Simulation summary

compound & symmetry & case & theory & remark & result \\
\hline
PtAg3 & Pm-3m, cubic & substitutional Sb impurity at the Pt site (Sb_Pt), sublattice concentration 1/8 & DFT-HSE06 & - & density of states within about 0.4 eV of the Fermi level 0.213 states/eV per atom \\
UNi4Zn & F-43m, cubic & substitutional Cu impurity at the Zn site (Cu_Zn), sublattice concentration 1/4 & DFT-HSE06 & - & density of states within about 0.4 eV of the Fermi level 0.670 states/eV per atom \\
Nb5Te4 & I4/m, tetragonal & substitutional I impurity at the Te site (I_Te), sublattice concentration 1/12 & r2SCAN+SOC & doubtful: the average over energy may be far from the value at the Fermi level itself, and can even change the other way & density of states within about 0.4 eV of the Fermi level 0.435 states/eV per atom \\
GdNi7O12 & Im-3, cubic & - & BEEF-vdW & - & density of states within about 0.4 eV of the Fermi level 0.608 states/eV per atom; spin polarisation near the Fermi level -17.12 %; largest spin moment on one atom 6.750 μB \\
Ag2Sn & C2/m, monoclinic & - & r2SCAN+D3(BJ)-ATM & - & density of states within about 0.4 eV of the Fermi level 0.312 states/eV per atom \\
Pt2Cu3 & P42/m, tetragonal & substitutional Ga impurity at the Pt site (Ga_Pt), sublattice concentration 1/12 & DFT-HSE06 & - & density of states within about 0.4 eV of the Fermi level 0.298 states/eV per atom \\
Fe8Co7Ni & Fmmm, orthorhombic & substitutional Ir impurity at the Co site (Ir_Co) (site 1 of 4), sublattice concentration 1/14 & DFT-PBEsol & - & density of states within about 0.4 eV of the Fermi level 0.954 states/eV per atom; spin polarisation near the Fermi level -63.37 %; net spin moment of the cell 68.47 μB; largest spin moment on one atom 2.767 μB \\
Cr4Fe5 & I4/mmm, tetragonal & substitutional vanadium impurity at the Cr site, sublattice concentration 1/12 & DFT-r2SCAN & doubtful & density of states within about 0.4 eV of the Fermi level 0.602 states/eV per atom; spin polarisation near the Fermi level 7.34 %; net spin moment of the cell 35.78 μB; largest spin moment on one atom 2.676 μB \\
Sc2Pd2Ag & P4/mbm & neutral Sc-on-Ag antisite, 30-atom cell & DFT-r2SCAN & - & density of states within about 0.4 eV of the Fermi level 0.683 states/eV per atom \\
TaWSiC3 & Cm & - & DFT-HSE06 & - & density of states within about 0.4 eV of the Fermi level 0.281 states/eV per atom \\
Fe5Co & P-3m1, trigonal & substitutional Zn impurity at the Co site (Zn_Co), 25% Zn doping & optB88-vdW & - & density of states within about 0.4 eV of the Fermi level 1.527 states/eV per atom; spin polarisation near the Fermi level -30.49 %; net spin moment of the cell 53.74 μB; largest spin moment on one atom 2.472 μB \\
Ta4SiSe8 & F-43m & Sb substituting for Si, 1 in 4 & vdW-DF3-opt2 & - & density of states within about 0.4 eV of the Fermi level 0.552 states/eV per atom \\